Calculated properties

Task: estimate the DFT-r2SCAN result for H₁₀Mg₃Sr₂ [C2/m].
Answer: calculated Kane energy E_P of the lowest direct interband transition 0.01 eV

Q: What does DFT-r2SCAN give for beta-diniobium nitride?
A: The second-largest principal plasma energy ħω_p as a fraction of the largest is 0.79, the flat-surface solar absorptance is 44 %, the light transmittance τ_v of a layer of thickness 10 nm under daylight illumination is 18 %, the −ε′/ε″ (633 nm) is 0.00, the reflectivity R(λ = 633 nm) is 56 % and the variation of reflectance R with polarisation at 633 nm is 8 points.

Task: estimate the phonons alone in r²SCAN, at 300 K result for As₃SY₄ [I4/mmm].
Answer: electron λ_mfp (300 K, r2SCAN) 15.1 nm

Task: estimate the perturbation theory (r²SCAN) result for Al₂BeN₄Si [I4̄2m].
Answer: ε_∞ (AMSET input) 4.3

Q: What does DFT-r2SCAN give for FeO₆Sb₂ [P4₂/mnm]?
A: The atomic volume is 11.5 Å³/atom.

Task: estimate the r²SCAN+U with the gap of HSE06, with independent particles result for CrFe₃O₈Zn₂ [R3̄m].
Answer: optical constant k of the film at 365 nm 0.17 and n_film(365 nm) 2.44

Task: estimate the HISS result for Cu6As4S9 [P1].
Answer: band gap calculated with HISS 1.33 eV and calculated smallest vertical gap relative to the band gap E_g, both from HISS 0.02 eV

Task: estimate the DFT-r2SCAN result for Tm3Cu4Si4 [Immm].
Answer: D_calc 8.19 g/cm3, signed distance to the hull of all other phases (positive above) -11 meV atom⁻¹ and DOS(E_F) 0.20 per eV per atom

Q: What does Boltzmann equation in r²SCAN+rVV10 give for ordered ZnTe₀.₈Se₀.₂ [Imm2]?
A: The r2SCAN BTE coherent share of κ_lat at room temperature is 1.93 %, the ratio of the largest to the smallest principal lattice thermal conductivity at room temperature in r2SCAN with van der Waals interactions is 1.18, the lattice thermal conductivity along the least conductive direction at room temperature (dispersion-corrected r2SCAN) is 10.32 W/m-K, the r2SCAN+vdW average phonon linewidth-to-frequency ratio at room temperature is 1.0 % and the average lattice thermal conductivity at room temperature from the Boltzmann transport equation with r2SCAN is 11.27 W/m-K.

Q: What does r²SCAN+rVV10 give for In₃Se₂ [R3̄m]?
A: The formation enthalpy is -0.48 eV per atom.

Task: estimate the DFT-r2SCAN result for AuScSe₂ [R3̄m].
Answer: D_calc 6.35 g/cm3, signed distance to the hull of all other phases (positive above) 75 meV atom⁻¹ and cohesive energy 4.32 eV per atom

Q: What does anisotropic Eliashberg theory in r²SCAN give for Ge₃Sc₅ [P6₃/mcm]?
A: The Tc within anisotropic Migdal-Eliashberg theory at the r2SCAN level is 0.0 K.